| Crystal | Space group | Functional | Formation energy per atom [eV per atom] |
|---|---|---|---|
| GaTe2O4F3 | C2/c | HSE06+D3 | -1.65 |